{"formula": "gas-phase reaction MoO2I2 → MoOI2 + O", "xc": "a collision-limit estimate on ωB97M(2)//PBE0-D3(BJ) with Lindemann falloff", "remark": "not checked against measurements", "log10 of an upper bound on the rate constant in s⁻¹ (300 °C, in 100 Pa of N2)": -37.5}
{"formula": "the gas-phase reaction Al(C2H5)Br2 → AlBr2 + C2H5", "xc": "a collision-limit estimate on r2SCAN-D4//PBE0-D3(BJ) with Lindemann falloff", "remark": "not checked against measurements", "log10 of an upper bound on the rate constant in s⁻¹ (300 °C, in 100 Pa of N2)": -7.2}
{"formula": "gas-phase reaction CH3N(CH3)CH2CHNCH3 → CH3NCHCH2 + N(CH3)2", "xc": "a collision-limit estimate on ωB97M(2)//PBE0-D3(BJ) with Lindemann falloff", "remark": "not checked against measurements", "log10 of an upper bound on the rate constant in s⁻¹ (300 °C, in 100 Pa of N2)": -6.3}
{"formula": "gas-phase reaction Co(CO)3(NO) → Co(CO)3 + NO", "xc": "a collision-limit estimate on ωB97M(2)//PBE0-D3(BJ) with Lindemann falloff", "remark": "not checked against measurements; far from the other functionals", "log10 of an upper bound on the rate constant in s⁻¹ (300 °C, in 100 Pa of N2)": -10.5}
{"formula": "the gas-phase reaction SiBr4 → SiBr3 + Br", "xc": "a collision-limit estimate on CCSD(T)//PBE0-D3(BJ) with Lindemann falloff", "remark": "not checked against measurements", "log10 of an upper bound on the rate constant in s⁻¹ (300 °C, in 100 Pa of N2)": -17.0}
{"formula": "the gas-phase reaction CH3NCNCH3 → CH3NCN + CH3", "xc": "a collision-limit estimate on PBE0-D3(BJ) with Lindemann falloff", "remark": "not checked against measurements", "log10 of an upper bound on the rate constant in s⁻¹ (300 °C, in 100 Pa of N2)": -8.3}
{"formula": "the gas-phase reaction NbCl3 → NbCl2 + Cl", "xc": "a collision-limit estimate on CCSD(T)//PBE0-D3(BJ) with Lindemann falloff", "remark": "not checked against measurements", "log10 of an upper bound on the rate constant in s⁻¹ (300 °C, in 100 Pa of N2)": -23.3}
{"formula": "gas-phase reaction Al(CH3CH(CH2)CH3)2(dmap) → Al(CH3CH(CH2)CH3)(dmap) + CH3CH(CH2)CH3", "case": "dmap: 1-dimethylamino-2-propoxide", "xc": "a collision-limit estimate on ωB97M-V//PBE0-D3(BJ) with Lindemann falloff", "remark": "not checked against measurements", "log10 of an upper bound on the rate constant in s⁻¹ (300 °C, in 100 Pa of N2)": -11.9}
{"formula": "gas-phase reaction Si(CH3)3(OCH(CH2N(CH3)2)(CH3)) → Si(CH3)3(OCHCH3) + CH3N(CH2)CH3", "xc": "a collision-limit estimate on PBE0-D3(BJ) with Lindemann falloff", "remark": "not checked against measurements", "log10 of an upper bound on the rate constant in s⁻¹ (300 °C, in 100 Pa of N2)": -5.9}
{"formula": "gas-phase reaction Ru(dmpd)2 → Ru(dmpd) + dmpd", "case": "dmpd: 2,4-dimethylpentadienyl", "xc": "a collision-limit estimate on r2SCAN-D4//PBE0-D3(BJ) with Lindemann falloff", "remark": "not checked against measurements", "log10 of an upper bound on the rate constant in s⁻¹ (300 °C, in 100 Pa of N2)": -16.9}
{"formula": "gas-phase reaction Al(N(CH3)2)2Br → Al(N(CH3)2)Br + N(CH3)2", "xc": "a collision-limit estimate on ωB97M-V//PBE0-D3(BJ) with Lindemann falloff", "remark": "not checked against measurements", "log10 of an upper bound on the rate constant in s⁻¹ (300 °C, in 100 Pa of N2)": -15.1}
{"formula": "gas-phase reaction Al(C2H5)2Cl → Al(C2H5)Cl + C2H5", "xc": "a collision-limit estimate on PBE0-D3(BJ) with Lindemann falloff", "remark": "not checked against measurements", "log10 of an upper bound on the rate constant in s⁻¹ (300 °C, in 100 Pa of N2)": -7.5}
{"formula": "gas-phase reaction EtCpH → EtCp + H", "case": "EtCpH: 1-ethylcyclopentadiene", "xc": "a collision-limit estimate on CCSD(T)//PBE0-D3(BJ) with Lindemann falloff", "remark": "not checked against measurements", "log10 of an upper bound on the rate constant in s⁻¹ (300 °C, in 100 Pa of N2)": -14.0}
{"formula": "gas-phase reaction CH3N(CH3)CHCH2 → CH3N(CH2)CHCH2 + H", "xc": "a collision-limit estimate on CCSD(T)//PBE0-D3(BJ) with Lindemann falloff", "remark": "not checked against measurements", "log10 of an upper bound on the rate constant in s⁻¹ (300 °C, in 100 Pa of N2)": -17.8}
{"formula": "gas-phase reaction SiCl3N(C(CH3)(NCH(CH3)2))(CH(CH3)2) → SiCl3N(C(CH3)(NCH(CH3)2))(CHCH3) + CH3", "xc": "a collision-limit estimate on CCSD(T)//PBE0-D3(BJ) with Lindemann falloff", "remark": "not checked against measurements", "log10 of an upper bound on the rate constant in s⁻¹ (300 °C, in 100 Pa of N2)": -9.7}
{"formula": "gas-phase reaction Ti(CH3)Cl3 → TiCl3 + CH3", "xc": "a collision-limit estimate on CCSD(T)//PBE0-D3(BJ) with Lindemann falloff", "remark": "not checked against measurements", "log10 of an upper bound on the rate constant in s⁻¹ (300 °C, in 100 Pa of N2)": -3.2}
{"formula": "the gas-phase reaction RuCp2 → RuCp + Cp", "xc": "a collision-limit estimate on ωB97M-V//PBE0-D3(BJ) with Lindemann falloff", "remark": "not checked against measurements; unsure, as CCSD(T) disagrees", "log10 of an upper bound on the rate constant in s⁻¹ (300 °C, in 100 Pa of N2)": -30.4}
{"formula": "gas-phase reaction AlH(N(CH3)2)2 → AlH(N(CH3)2)(CH3N) + CH3", "xc": "a collision-limit estimate on ωB97M-V//PBE0-D3(BJ) with Lindemann falloff", "remark": "not checked against measurements", "log10 of an upper bound on the rate constant in s⁻¹ (300 °C, in 100 Pa of N2)": -13.1}
{"formula": "gas-phase reaction CH3CH2CHCH2 → CH3CHCHCH2 + H", "xc": "a collision-limit estimate on PBE0-D3(BJ) with Lindemann falloff", "remark": "not checked against measurements", "log10 of an upper bound on the rate constant in s⁻¹ (300 °C, in 100 Pa of N2)": -13.1}
{"formula": "gas-phase reaction cyclo[CH(CH2CH3)CH2CH2CH2CH2CH2] → cyclo[CH2CH2CH2CH2CH2CH] + C2H5", "xc": "a collision-limit estimate on r2SCAN-D4//PBE0-D3(BJ) with Lindemann falloff", "remark": "not checked against measurements", "log10 of an upper bound on the rate constant in s⁻¹ (300 °C, in 100 Pa of N2)": -8.6}
{"formula": "gas-phase reaction AlH2(iPr-amd) → AlH(iPr-amd) + H", "case": "iPr-amd: N,N'-diisopropylacetamidinate", "xc": "a collision-limit estimate on ωB97M-V//PBE0-D3(BJ) with Lindemann falloff", "remark": "not checked against measurements", "log10 of an upper bound on the rate constant in s⁻¹ (300 °C, in 100 Pa of N2)": -17.6}
{"formula": "gas-phase reaction Sc(acac)3 → Sc(acac)2(CH3) + CH3C(O)CHCO", "case": "acac: acetylacetonate", "xc": "transition-state theory on ωB97M(2)//ωB97M-V with Lindemann falloff", "remark": "the same calculation in ωB97M-V missed its lab check on main-group rates; the saddle lies below the separated products; a bond opens before this saddle, over an unknown barrier", "log10 of an upper bound on the rate constant in s⁻¹ (300 °C, in 100 Pa of N2)": -14.0}
{"formula": "gas-phase reaction Al(CH3CH(CH2)CH3)2(MeCp) → Al(CH3CH(CH2)CH3)(MeCp)(CH3) + CH3CHCH2", "xc": "transition-state theory on ωB97M-V//PBE0-D3(BJ) with Lindemann falloff", "remark": "this method missed its lab check on main-group rates; a bond opens before this saddle, over an unknown barrier", "log10 of an upper bound on the rate constant in s⁻¹ (300 °C, in 100 Pa of N2)": -3.8}
{"formula": "the gas-phase reaction Rh(acac)3 → Rh(acac)2 + acac", "case": "acac: acetylacetonate", "xc": "a collision-limit estimate on ωB97M-V//PBE0-D3(BJ) with Lindemann falloff", "remark": "not checked against measurements", "log10 of an upper bound on the rate constant in s⁻¹ (300 °C, in 100 Pa of N2)": -3.0}